First-principles data

AlN (aluminum nitride), vanadium-for-Al substitution, neutral, 2 unpaired electrons; PBEsol; shortest V–N distance around V (×3) 1.95 Å; spring constant along the V–N axis for each of the 3 nearest N atoms 9.6 eV/Å²; 4th shortest V–N interatomic distance 2.01 Å; V–N stretching force constant for the 4th nearest N atom 6.9 eV/Å²